In<sub>2</sub>AlAsSb<sub>2</sub> (F222, no. 22); PBEsol; formation energy: 0.01 eV per atom
C<sub>10</sub>H<sub>2</sub>Br<sub>2</sub>O<sub>2</sub>S<sub>2</sub> (C2/c, no. 15); rVV10; formation energy: -0.14 eV per atom
HgTiPt<sub>6</sub> (P4/mmm, no. 123); vdW-DF-cx (remark: doubtful: it includes the strain energy of another functional's geometry); formation energy: -0.57 eV per atom
CdHgTiSe<sub>4</sub> (I-4, no. 82); PBEsol; formation energy: -0.55 eV per atom